* perovskite cell of 8 CaTiO3 units with co-substitution of 4 Ca by Sr and 4 Ti by Hf, 1 SQS cell, stress = 0: r²SCAN+rVV10 (remark: not checked against measurements; the perovskite cell's tilts and polarity may come from its cation order) formation energy relative to 0.5 perovskite CaTiO3 + 0.5 perovskite SrHfO3 120.9 meV per formula unit